Within r2SCAN+rVV10, graphite (C) in P63/mmc (at 600 K) is found to have a phonon thermal conductivity of 410 W/m-K, an isotopically pure κ_ph of 420 W/m-K, a lattice thermal conductivity κ_L for 100 nm grains of 220 W/m-K, a thermal diffusivity α (lattice only) of 130 mm²/s, a volumetric heat capacity at constant volume of 3.13 MJ/(m³ K) and a heat-capacity-weighted relative anharmonic linewidth (% of phonon frequency) of 0.40. Within r2SCAN+U, CoFeGe2O6 in C2/c (at 600 K) is found to have a phonon thermal conductivity of 4.1 W/m-K, an isotopically pure κ_ph of 4.1 W/m-K, a lattice thermal conductivity κ_L for 100 nm grains of 3.2 W/m-K, a thermal diffusivity α (lattice only) of 1.2 mm²/s, a volumetric heat capacity at constant volume of 3.37 MJ/(m³ K) and a heat-capacity-weighted relative anharmonic linewidth (% of phonon frequency) of 3.6. Within r2SCAN, CuAlHfS4 in Imma (evaluated at temperature T = 300 K) is found to have a phonon thermal conductivity of 3.8 W/m-K, an isotopically pure κ_ph of 3.8 W/m-K, a lattice thermal conductivity κ_L for 100 nm grains of 2.1 W/m-K, a thermal diffusivity α (lattice only) of 1.9 mm²/s, a volumetric heat capacity at constant volume of 1.97 MJ/(m³ K) and a heat-capacity-weighted relative anharmonic linewidth (% of phonon frequency) of 3.4. Within r2SCAN, Li2Si2O5 in Ccc2 (evaluated at temperature T = 600 K) is found to have a phonon thermal conductivity of 4.3 W/m-K, an isotopically pure κ_ph of 4.3 W/m-K, a lattice thermal conductivity κ_L for 100 nm grains of 3.4 W/m-K, a thermal diffusivity α (lattice only) of 1.4 mm²/s, a volumetric heat capacity at constant volume of 3.16 MJ/(m³ K) and a heat-capacity-weighted relative anharmonic linewidth (% of phonon frequency) of 3.9. Ba3Cu2O5 in Immm (evaluated at temperature T = 300 K) was studied in r2SCAN, where its lattice contribution to the thermal conductivity parallel to a equals 4.4 W/m-K, its LTC along the b-axis equals 5.0 W/m-K and its lattice thermal conductivity along the c axis equals 4.2 W/m-K. Within r2SCAN, YWN3 in Pm (evaluated at temperature T = 600 K) is found to have a phonon thermal conductivity of 8.3 W/m-K, an isotopically pure κ_ph of 8.3 W/m-K, a lattice thermal conductivity κ_L for 100 nm grains of 5.8 W/m-K, a thermal diffusivity α (lattice only) of 3.4 mm²/s, a volumetric heat capacity at constant volume of 2.47 MJ/(m³ K) and a heat-capacity-weighted relative anharmonic linewidth (% of phonon frequency) of 2.7. Ca2MgP2 in Cmc2_1 (evaluated at temperature T = 600 K) was studied in r2SCAN, where its phonon thermal conductivity equals 2.0 W/m-K, its isotopically pure κ_ph equals 2.0 W/m-K, its lattice thermal conductivity κ_L for 100 nm grains equals 1.7 W/m-K, its thermal diffusivity α (lattice only) equals 1.2 mm²/s, its volumetric heat capacity at constant volume equals 1.71 MJ/(m³ K) and its heat-capacity-weighted relative anharmonic linewidth (% of phonon frequency) equals 3.1. Within r2SCAN+rVV10, SrAu2Te2 in P-3m1 (at 300 K) (remark: metallic, and in good metals electrons carry most of the heat; the lattice part leaves out scattering by electrons, so may be too high) is found to have a phonon thermal conductivity of 0.68 W/m-K, an isotopically pure κ_ph of 0.68 W/m-K, a lattice thermal conductivity κ_L for 100 nm grains of 0.56 W/m-K, a thermal diffusivity α (lattice only) of 0.49 mm²/s, a volumetric heat capacity at constant volume of 1.38 MJ/(m³ K) and a heat-capacity-weighted relative anharmonic linewidth (% of phonon frequency) of 6.2.